Computed values

compound, space group, case, method, remark, result
Al_Ga + H near the interface of amorphous HfO2 on amorphous InGa3Zn2O8, -, "z = 1.1 Å into amorphous InGa3Zn2O8, with z = 0 at interface 1", HSE06, one site in one model, net spin moment (charge state +1) 0.00 μB
the reaction cyclo[C(CHC)CHCHCHCH]* → CHCHCHCHCCHC* on Ir(111), -, -, r2SCAN+rVV10//rev-vdW-DF2, the same calculation in rev-vdW-DF2 missed its lab check, activation barrier from the adsorbed reactant 1.30 eV
dissociative ionization of gaseous HfCl2(OH)2 to HfCl2(OH)⁺ + OH + 2e⁻ by electron impact, -, -, CCSD(T)//ωB97X-D3(BJ), not checked against measurements, thermochemical threshold energy at 0 K 13.13 eV
gas-phase reaction Hf(CH3O)3Cp + Si(NH2)4 → Hf(CH3O)2(NH2)Cp + Si(NH2)3(OCH3), -, second reactant: a molecular model of an amino group; surface modeled: silicon nitride, PW6B95-D3(BJ)//ωB97X-D3(BJ), not checked against measurements, reaction enthalpy at 298 K 24.5 kJ/mol
reaction Mo(acac)* + O* → Mo(CH3C(O)CHC(CH2)O)* + OH* on Mo(321), -, acac: acetylacetonate, rev-vdW-DF2, "the barrier may be too low, as DFT didn't follow the whole path", C-H distance in the transition state (breaking bond) 1.56 Å; H-O distance in the transition state (forming bond) 1.13 Å; magnitude of the transition state's imaginary frequency (rigid slab) 823 cm-1; net Bader charge on the adsorbate in the transition state -2.14 e; zero-point correction to the forward barrier -0.09 eV
bare Ru(0001) surface, -, "tricarbonyl(1,3-cyclohexadiene)ruthenium adsorbed on a full inhibitor layer of 3-hexyne (bound by hexyne → C6H9* + ½ H2; 3.2 per nm²), simulation cell cross-section 1.57 nm²", rev-vdW-DF2//r2SCAN+rVV10, not checked against measurements, molecular adsorption energy (negative if bound) -0.41 eV
an O vacancy holding one H in amorphous Ga2O3, -, "charge +1, with H bonded to Ga at 1.59 Å, Ga at 2.15 Å, and 2.50 Å from the nearest O", r²SCAN, a learned potential made the glass; this method's wavenumbers just missed their lab check, highest harmonic wavenumber of H 1745 cm-1; Bader charge of H -0.46 e
substitutional Sn on the Ni site at the Σ3 (112)[1-10] symmetric tilt grain boundary of CsCl-type NiAl, -, "substitutional at a Ni site 2.4 Å from the GB plane, one solute per 0.80 nm²", r²SCAN, not checked against measurements, segregation energy from a substitutional site in bulk NiAl (negative if bound) 0.12 eV
gaseous CF3CF=CHF⁺, -, "doublet, cation of: (Z)-1,2,3,3,3-pentafluoropropene", ωB97X-D3(BJ), -, highest Hirshfeld spin population on one F atom 0.13; Hirshfeld spin population on the CH group 0.36; lowest Hirshfeld spin population on one C atom that bears no H 0.02; highest Hirshfeld spin population on one C atom that bears no H 0.35
wurtzite Ga0.67Sc0.33N(0001) film sandwiched between N-terminated TiN(111) electrodes under short-circuit conditions, -, "film thickness 8 cation planes, less abundant cation ordered in zigzag chains, rock-salt-structured TiN strained in-plane to match the film, atomically sharp interfaces, single-domain state", r2SCAN+rVV10, not checked against measurements, lower principal strain of the electrode to fit the film (positive if tensile) -4.1 %; higher principal strain of the electrode to fit the film (positive if tensile) -4.1 %
amorphous In-Zn-O with In:Zn = 1:1, -, "In atom (bonded to 5 O at 2.08 to 2.27 Å), no defects, quench #3", LAK on r2SCAN geometries, "such values missed their lab check, which had only other elements; a learned potential made the glass", quadrupole coupling C_Q of ¹¹⁵In -129 MHz
diamond cubic Si, Fd-3m, "Te on Si's site next to a vacancy of Si, net spin 1 μB at charge -1 and 0 μB at charge -2", HSE06, it has rearranged away from the named sites, mass-weighted displacement ΔQ between the charge states (-1/-2) 9.75 amu^½ Å; largest displacement of an atom between the charge states (-1/-2) 0.79 Å